H-substituted R3m InGaZnO4 (O-site fraction 1.56%, dopant density 7.7×10²⁰ cm⁻³), crystal with Ga and Zn in separate layers, periodic array of neutral dopants, site beside 1 Ga and 3 Zn, at the undoped r2SCAN lattice, no spin-orbit coupling by TASK on r2SCAN geometries (remark: the same calculation in HSE06 missed its lab check) -> optical (conductivity) effective mass of electrons 0.441 m₀, unscreened Drude plasma energy 1.55 eV
bulk Ge (Fd-3m) containing Bi_Ge defects at a site fraction of 0.781% (3.4×10²⁰ cm⁻³), neutral dopants in a periodic supercell, undoped r2SCAN lattice parameters, without SOC, CBM taken at L by LAK on r2SCAN geometries (remark: the same calculation in HSE06 missed its lab check; the mass is rough, as the band is strongly mixed; the sampled k-points may miss some valleys) -> optical (conductivity) effective mass of electrons 0.167 m₀, unscreened Drude plasma energy 1.68 eV
4H-SiC (P63mc) with N on 1.56% of the C sites (7.6×10²⁰ cm⁻³), periodic array of neutral dopants, site beside 4 Si (quasi-cubic), at the undoped r2SCAN lattice, site symmetry 3m, no spin-orbit coupling by HSE06 on r2SCAN geometries (remark: this method missed its lab check; another form is close in energy, and other methods may prefer it) -> optical (conductivity) effective mass of electrons 0.409 m₀, unscreened Drude plasma energy 1.60 eV
Si3Ge (space group P-4m2) with 12.5% of the Ge atoms replaced by Te (1.5×10²¹ cm⁻³), ordered-alloy model without spin-orbit coupling, periodic arrangement of neutral dopant atoms, undoped bulk r2SCAN cell dimensions by LAK on r2SCAN geometries (remark: the same calculation in HSE06 missed its lab check; the mass is rough, as the band is strongly mixed; the sampled k-points may miss some valleys) -> optical (conductivity) effective mass of electrons 0.510 m₀, unscreened Drude plasma energy 2.86 eV
P63mc phase of ZnO incorporating 1.2×10²¹ Mo atoms per cm³ in place of 2.78% of its Zn atoms, neutral dopant in a 3m configuration, repeated periodically, cell clamped at the dopant-free r2SCAN lattice, SO coupling ignored by r²SCAN (remark: the same calculation in HSE06 missed its lab check) -> optical (conductivity) effective mass of electrons 0.605 m₀, unscreened Drude plasma energy 2.31 eV
Sn-substituted InAs (F-43m, 1.56% Sn occupancy on the In site, 2.8×10²⁰ cm⁻³), non-SOC calculation, ordered array of charge-neutral dopants, undoped r2SCAN+rVV10 cell parameters by TASK on r2SCAN geometries (remark: the same calculation in HSE06 missed its lab check; the sampled k-points may miss some valleys) -> optical (conductivity) effective mass of electrons 0.276 m₀, unscreened Drude plasma energy 1.18 eV
S-substituted InAs (F-43m, 3.7% S occupancy on the As site, 6.6×10²⁰ cm⁻³), non-SOC calculation, ordered array of charge-neutral dopants, undoped r2SCAN+rVV10 cell parameters by LAK on r2SCAN geometries (remark: the same calculation in HSE06 missed its lab check; the sampled k-points may miss some valleys) -> optical (conductivity) effective mass of electrons 0.261 m₀, unscreened Drude plasma energy 1.86 eV
Sb-doped 4H-SiC (P6₃mc, 1.56% of C sites substituted, 7.6×10²⁰ cm⁻³), periodic supercell, dopant charge state q = 0, h site next to 4 Si, undoped r2SCAN cell parameters, site point group 3m, SOC not included by r²SCAN (remark: the same calculation in HSE06 missed its lab check; another form is close in energy, and other methods may prefer it) -> optical (conductivity) effective mass of electrons 0.427 m₀, unscreened Drude plasma energy 1.56 eV
β-phase Ga2O3 (C2/m) at a doping level of 3.2×10²¹ cm⁻³ (Ge substituting for 8.33% of the Ga atoms), periodic supercell, dopant charge state q = 0, site next to 4 O, undoped r2SCAN cell parameters, site point group m, SOC not included by r²SCAN (remark: the same calculation in HSE06 missed its lab check; another form is close in energy, and other methods may prefer it) -> optical (conductivity) effective mass of electrons 0.571 m₀, unscreened Drude plasma energy 2.77 eV
4H-SiC (P63mc) with Sb on 2.78% of the C sites (1.3×10²¹ cm⁻³), periodic array of neutral dopants, site beside 4 Si (hexagonal), at the undoped r2SCAN lattice, site symmetry 3m, no spin-orbit coupling by HSE06 on r2SCAN geometries (remark: this method missed its lab check; another form is close in energy, and other methods may prefer it) -> optical (conductivity) effective mass of electrons 0.436 m₀, unscreened Drude plasma energy 2.06 eV
GaAs (F-43m) with S on 6.25% of the As sites (1.4×10²¹ cm⁻³), periodic array of neutral dopants, at the undoped r2SCAN lattice, no spin-orbit coupling by TASK on r2SCAN geometries (remark: the same calculation in HSE06 missed its lab check; the sampled k-points may miss some valleys) -> optical (conductivity) effective mass of electrons 0.252 m₀, unscreened Drude plasma energy 2.74 eV
heavily tin-doped GaAs (F-43m, 1.4×10²¹ dopant atoms/cm³ on 6.25% of the gallium sites), periodic dopants in the neutral charge state, lattice vectors of the r2SCAN-relaxed undoped host, spin-orbit effects omitted by r²SCAN (remark: the same calculation in HSE06 missed its lab check; the sampled k-points may miss some valleys) -> optical (conductivity) effective mass of electrons 0.237 m₀, unscreened Drude plasma energy 2.83 eV
3C-SiC (F-43m) containing 1.8×10²¹ cm⁻³ of substitutional Te_Si (3.7% of the Si sublattice), neutral dopant in a -43m configuration, repeated periodically, cell clamped at the dopant-free r2SCAN lattice, SO coupling ignored by LAK on r2SCAN geometries (remark: the same calculation in HSE06 missed its lab check; another form is close in energy, and other methods may prefer it) -> optical (conductivity) effective mass of electrons 0.462 m₀, unscreened Drude plasma energy 3.27 eV
P63mc phase of ZnO incorporating 2.6×10²¹ Sb atoms per cm³ in place of 6.25% of its Zn atoms, periodic array of neutral dopants, at the undoped r2SCAN lattice, site symmetry 1, no spin-orbit coupling by LAK on r2SCAN geometries (remark: the same calculation in HSE06 missed its lab check; another form is close in energy, and other methods may prefer it; the mass is rough, as the band is strongly mixed) -> optical (conductivity) effective mass of electrons 0.741 m₀, unscreened Drude plasma energy 2.22 eV
InP (F-43m) with Sn on 3.7% of the In sites (7.3×10²⁰ cm⁻³), periodic array of neutral dopants, at the undoped r2SCAN+rVV10 lattice, no spin-orbit coupling by HSE06 on r2SCAN geometries (remark: this method missed its lab check; the sampled k-points may miss some valleys) -> optical (conductivity) effective mass of electrons 0.273 m₀, unscreened Drude plasma energy 1.92 eV
4H-SiC (P63mc) with P on 0.781% of the C sites (3.8×10²⁰ cm⁻³), periodic array of neutral dopants, site beside 4 Si (quasi-cubic), at the undoped r2SCAN lattice, site symmetry 3m, no spin-orbit coupling by r²SCAN (remark: the same calculation in HSE06 missed its lab check; another form is close in energy, and other methods may prefer it; the mass is rough, as the band is strongly mixed) -> optical (conductivity) effective mass of electrons 0.409 m₀, unscreened Drude plasma energy 1.13 eV